ωB97M-V//r2SCAN+rVV10 gives the etch step *TiF2 + *O + HF(g) + H2O(g) → *TiF2-F + *O-H + H2O(g), where F is shared with Ti (HF splitting its H-F bond over TiF2 and O, with H2O as the proton's relay) on fluorinated anatase TiO2(101), with 5.2 terminal F and 5.2 bridging F per nm² (1.16 nm² cell) (remark: not checked against measurements; a higher saddle may lie on the way; the saddle covers only a later part of the step) a ΔE‡ relative to the adsorbed state of 0.73 eV, a relative energy of the transition state, with the separated reactants as zero of 0.00 eV and a highest overall barrier between any state and a later state, with the desorption step counted of 1.33 eV.
HSE06-D3(BJ)//r2SCAN+rVV10 gives the reaction N-AlMe(NH2)* + NH3 → N-Al(NH2)2* + CH4 (co-reactant's ligand exchange; following N-H* + AlMe3 → N-AlMe2* + CH4 and then N-AlMe2* + NH3 → N-AlMe(NH2)* + CH4; the grafted Al is bonded to one N and two NH2 of the surface) on β-Si3N4(0001) with 6.0 NH2 and 6.0 NH per nm² (1.50 nm² cell) (remark: r2SCAN+rVV10 missed its lab check on barriers) a transition-state energy above the adsorbed reactants of 1.65 eV, an energy of the activated complex with the isolated reactants taken as zero of 1.21 eV and a backward barrier from an intermediate of 2.31 eV.
r2SCAN+rVV10 predicts that the reaction Si2H6 → SiH3* + SiH3* (dissociative adsorption) on clean W(110) (1.13 nm² cell) (remark: this method missed its lab check on barriers; no saddle was found) has an activation barrier from the start of the path of 0.00 eV.
rev-vdW-DF2//r2SCAN+rVV10 predicts that the reaction ZnEt2 → ZnEt* + Et* (dissociative adsorption) on clean Cu(110) (1.08 nm² cell) (remark: r2SCAN+rVV10 missed its lab check on barriers) has a transition-state energy relative to the adsorbed state of 0.13 eV, a ΔE‡ measured from the infinitely separated reactants of -1.25 eV and a barrier for the reverse reaction of 0.32 eV.
HSE06-D3(BJ)//r2SCAN+rVV10 predicts that the etch step (*O)3Si(OH) + HF(g) + NH3(g) → (*O)2SiF(OH) + *OH + NH3(g) (HF breaking the Si-O back bond, with NH3 as the proton's relay) on α-quartz SiO2 (10-10) slab, vicinal silanol coverage 7.6 nm⁻² (1.31 nm² cell) (remark: r2SCAN+rVV10 missed its lab check on barriers; a higher saddle may lie on the way; a proton is already shared or passed in the adsorbed state) has an intrinsic activation barrier (referenced to the adsorbed reactants) of 1.99 eV.
r2SCAN+rVV10 predicts that the etch step *RuO3 + *F → RuO3F(g) (the Ru is an adatom, and takes F from the terrace) on Ru(10-10) with a terrace F coverage of 4.4 nm⁻² (0.92 nm² cell) (remark: not checked against measurements; its electronic state is in doubt; r2SCAN+rVV10's magnetism here may be an artefact; the saddle may be that of another motion) has a barrier height of 0.20 eV and a reverse activation energy from the adsorbed products of 0.47 eV.
r2SCAN on r2SCAN+rVV10 geometries gives the reaction W-O + H2S → W-SH + H-O of one molecule with one W-O bond in vitreous WO3 (at one 1.94 Å bond picked for a low transition state, with the attacked W bonded to 5 O, and the leaving O to 2 W at an angle of 105° to the bond) (remark: barely checked against measurements; a learned potential made the glass; other bonds change too; its cells are open ones, with large voids; probably about 0.2 eV too low, to judge by coupled cluster on molecules; the search is unsure in glasses with a metal; the attacked bond doesn't fully break) a reaction barrier measured from the molecule's most stable state beside the bond of 0.71 eV.
HSE06-D3(BJ)//r2SCAN+rVV10 predicts that the reaction Ga(C2H5)3(g) + H* → Ga(C2H5)2* + C2H6(g) (exchange with a surface group; the molecule's C atom bonds to the surface group's H atom, and the rest of the molecule stays on the surface) at a surface N atom on H-covered InN(000-1) (H on three top atoms in four, 1.30 nm² cell) (remark: not checked against measurements) has a transition-state energy relative to the adsorbed state of 1.53 eV, a ΔE‡ measured from the infinitely separated reactants of -0.65 eV and a reverse activation energy from the adsorbed products of 0.73 eV.
HSE06-D3(BJ)//r2SCAN+rVV10 predicts that the reaction Si2Cl6(g) → Si2Cl5* + Cl* (dissociative adsorption; Si2Cl5 goes to the Si rest atom and Cl to the Si adatom) at an adatom and the nearest rest atom (bare Si and bare Si) on adatom-reconstructed clean Si(111)-2×2 (1.54 nm² cell) (remark: r2SCAN+rVV10 missed its lab check on barriers) has a transition-state energy relative to the adsorbed state of 0.09 eV, a ΔE‡ measured from the infinitely separated reactants of -0.64 eV, a barrier for the reverse reaction of 2.27 eV and an energetic span of the reaction path (largest rise from any state to a later one) of 0.09 eV.
r2SCAN+rVV10 predicts that the ligand transfer F* + B(NMe2)3 → NMe2* + BF(NMe2)2, which hands NMe2 to a top Zn atom (originally bonded to 4 F and 1 O) on fluorinated ZnO(10-10) in the wurtzite structure, 11.9×10¹⁴ F/cm² (1.34 nm² cell) (remark: this method missed its lab check on barriers; a structure isn't fully relaxed; its electronic state is in doubt; other bonds change too; the path was followed in a higher electronic state; the surface is metastable, as it has a lower form) has a ΔE‡ relative to the adsorbed state of 0.91 eV, a relative energy of the transition state, with the separated reactants as zero of -0.04 eV and a reverse activation energy from the adsorbed products of 1.09 eV.
rev-vdW-DF2 on r2SCAN+rVV10 geometries gives the reaction Al-O + H2 → Al-H + H-O of one molecule with one Al-O bond in vitreous HfAl2O5 (at one 1.8 Å bond picked for a low transition state, with the attacked Al bonded to 4 O, and the leaving O to 3 Al at angles of 120° and 131° to the bond) (remark: barely checked against measurements; a learned potential made the glass; other bonds change too; probably about 0.2 eV too low, to judge by coupled cluster on molecules; the search is unsure in glasses with a metal) a reaction barrier measured from the molecule's most stable state beside the bond of 0.28 eV.
RPBE//r2SCAN+rVV10 predicts that the reaction O-H* + (O)2MoCl3* → (O)3MoCl2* + HCl (later ligand exchange; following O-H* + MoCl5 → O-MoCl4* + HCl and then O-H* + O-MoCl4* → (O)2MoCl3* + HCl; the grafted Mo is bonded to two O and one OH of the surface) on hydroxylated (0001) surface of α-Al2O3 with a bridging OH density of 15.3 nm⁻² (1.37 nm² cell) (remark: r2SCAN+rVV10 missed its lab check on barriers; a higher saddle may lie on the way) has a forward activation energy of 0.60 eV, a reverse activation energy from the adsorbed products of 0.17 eV and an energetic span δE, max(Ej − Ei) with state j after state i, desorption included of 0.60 eV.
rev-vdW-DF2//r2SCAN+rVV10 gives the etch step *PH2 + *PH → *P + PH3(g) (PH3 forming from PH2 and a neighbouring PH; once the site has reacted with 3 HF) on clean GaP(110) surface (1.25 nm² cell) (remark: not checked against measurements; the initial surface may have a lower form) a reaction barrier height of 0.72 eV.
rev-vdW-DF2//r2SCAN+rVV10 gives the etch step (*Ge)2(*SiH)Ge• + SF6(g) → (*Ge)2(*SiH)GeF + SF5(g) (the dangling bond taking F from SF6) on H-terminated Si0.5Ge0.5(100)-(2×1) with one H per dimer atom (1.22 nm² cell) (remark: r2SCAN+rVV10 missed its lab check on barriers; one random arrangement of the alloy; semilocal DFT tends to lower or remove radicals' barriers) an intrinsic activation barrier (referenced to the adsorbed reactants) of 0.09 eV, a transition-state energy minus the sum of the isolated reactant energies of -0.13 eV, a reverse activation energy relative to the adsorbed products of 0.97 eV and a maximum energy increase from any state to any later state along the reaction path, counting desorption of 0.39 eV.
rev-vdW-DF2//r2SCAN+rVV10 predicts that the etch step SF6(g) → 2 F (each on 2 Sr) + SF4 (on 1 Sr), where the SF4 is held only through its F, with no bond from its S to the surface (SF6 breaking its S-F bond) on bare tetragonal SrTiO3(001), SrO-ended (1.21 nm² cell) (remark: not checked against measurements; a spin crossing wasn't calculated) has a ΔE‡ relative to the adsorbed state of 0.11 eV, a relative energy of the transition state, with the separated reactants as zero of -0.08 eV, a reverse activation barrier, Ea,rev of 1.19 eV and an effective barrier, defined as the largest rise from any state to a later state of 0.11 eV.
HSE06-D3(BJ)//r2SCAN+rVV10 gives the etch step (*NH)(*O)Si(OH)2 + H2O(g) → (*NH)Si(OH)3 + *OH (H2O breaking the Si-O back bond; once the site has reacted with 1 H2O) on amorphous Si2N2O with 1.7 NH2, 3.4 OH and 3.4 NH per nm² (at the Si that starts bonded to O at 1.62, O at 1.63, O at 1.66 and N at 1.71 Å, whose 1.66 Å bond breaks, 1.18 nm² cell) (remark: r2SCAN+rVV10 missed its lab check on barriers; its edge-sharing tetrahedra may be unusually reactive; one patch of a glass that a learned potential made; one site of one small amorphous model; the surface is metastable, as it has a lower form) an intrinsic activation barrier (referenced to the adsorbed reactants) of 2.18 eV, a transition-state energy minus the sum of the isolated reactant energies of 1.45 eV, a reverse activation barrier of 1.19 eV and an overall Ea (max. rise from any state to a later state) of 2.18 eV.
rev-vdW-DF2//r2SCAN+rVV10 gives the ligand transfer F* + SiCl4 → Cl* + SiFCl3, which hands Cl to the added Zr atom (originally bonded to 6 F; already with 2 Cl in place of as many F) on β-ZrF4(100) decorated with a single ZrF4 unit (1.54 nm² cell) (remark: r2SCAN+rVV10 missed its lab check on barriers) a ΔE‡ relative to the adsorbed state of 0.82 eV, a relative energy of the transition state, with the separated reactants as zero of 0.44 eV and a reverse activation energy from the adsorbed products of 0.36 eV.
rev-vdW-DF2//r2SCAN+rVV10 gives the etch step *Zr + *NH2 + HCl(g) → *Zr-Cl + NH3(g) (HCl turning NH2 into NH3; once the site has reacted with 2 HCl) on clean ZrN(100) (1.36 nm² cell) (remark: not checked against measurements; a barrierless path may exist; a higher saddle may lie on the way; the saddle covers only a later part of the step) a ΔE‡ relative to the adsorbed state of 0.38 eV and a relative energy of the transition state, with the separated reactants as zero of -0.41 eV.
HSE06-D3(BJ)//r2SCAN+rVV10 predicts that the reaction Al(CH3)3(g) → Al(CH3)2* + CH3* (dissociative adsorption; Al(CH3)2 goes to the As atom and CH3 to the In atom) at a threefold atom at the trench's edge and the dimer atom that it bears (bare In and bare As) on clean InAs(001) beta2(2x4) (2.96 nm² cell) (remark: r2SCAN+rVV10 missed its lab check on barriers) has a transition-state energy relative to the adsorbed state of 0.08 eV, a ΔE‡ measured from the infinitely separated reactants of -1.06 eV and a barrier for the reverse reaction of 0.04 eV.
HSE06-D3(BJ)//r2SCAN+rVV10 with a ωB97M-V cluster correction predicts that the etch step (*Ge)SiF3 + H2O(g) → *GeH + SiF3(OH)(g) (H2O breaking the last Si-Ge back bond) on (111)-oriented germanium in which every top surface atom carries one H atom (1.25 nm² cell) (remark: r2SCAN+rVV10 missed its lab check on barriers) has an intrinsic activation barrier (referenced to the adsorbed reactants) of 1.55 eV, a transition-state energy minus the sum of the isolated reactant energies of 1.35 eV, a reverse activation energy relative to the adsorbed products of 2.33 eV and a maximum energy increase from any state to any later state along the reaction path, counting desorption of 1.55 eV.
r2SCAN+rVV10 gives the etch step SF4(g) → F (on 1 Ge) + SF3 (on 1 O) (SF4 breaking its S-F bond) on bare rutile GeO2(110) slab (1.07 nm² cell) (remark: not checked against measurements; no saddle was found; sensitive to the slab's thickness) an energy barrier measured from the path's initial state of 0.00 eV.
r2SCAN+rVV10 gives the reaction CCl4(g) → CCl3* + Cl* (dissociative adsorption; CCl3 goes to the P atom and Cl to the In atom) at two bonded surface atoms (bare In and bare P) on clean InP(111)A-2×2 (1.80 nm² cell) (remark: this method missed its lab check on barriers) a transition-state energy relative to the adsorbed state of 0.48 eV, a ΔE‡ measured from the infinitely separated reactants of 0.00 eV, a barrier for the reverse reaction of 1.15 eV and an energetic span of the reaction path (largest rise from any state to a later one) of 0.48 eV.
r2SCAN+rVV10 predicts that the reaction Sn-O + CH3OH → Sn-OCH3 + H-O of one molecule with one Sn-O bond in vitreous SnO2 (at one 2.09 Å bond picked for a low product, with the attacked Sn bonded to 6 O, and the leaving O to 3 Sn at angles of 106° and 124° to the bond) (remark: barely checked against measurements; a learned potential made the glass; other bonds change too; probably about 0.2 eV too low, to judge by coupled cluster on molecules; the search is unsure in glasses with a metal; includes the molecule's move from another atom, where it may react more easily; a higher saddle may lie on the way) has a reaction barrier measured from the molecule's most stable state beside the bond of 1.13 eV.
r2SCAN+rVV10 predicts that the etch step CHF3(g) → CHF2 (on 1 S) + F (on 1 Zn) (CHF3 breaking its C-F bond) on bare zinc-blende ZnS(110) (1.22 nm² cell) (remark: not checked against measurements) has a ΔE‡ relative to the adsorbed state of 1.60 eV, a relative energy of the transition state, with the separated reactants as zero of 1.25 eV, a reverse activation barrier, Ea,rev of 0.90 eV and an effective barrier, defined as the largest rise from any state to a later state of 1.60 eV.